First-principles data

When In$_{2}$PSr$_{6}$ [P2$_{1}$/c, #14] is calculated with r2SCAN, the principal EFG component V$_{zz}$ at the In site is 12.0 ×10²¹ V/m², the EFG asymmetry (In) is 0.78, the modulus of the indium nuclear quadrupole coupling e²Qq/h is 225 MHz, the highest nuclear quadrupole resonance frequency of indium is 35.5 MHz, the principal EFG component V$_{zz}$ at the P site is -1.21 ×10²¹ V/m² and the EFG asymmetry (P) is 0.42.
We ran r2SCAN on F$_{8}$GaHg$_{2}$Na [P2/m, #10] and found that its principal EFG component V$_{zz}$ at the Hg site is -6.93 ×10²¹ V/m² and its EFG asymmetry (Hg) is 0.69.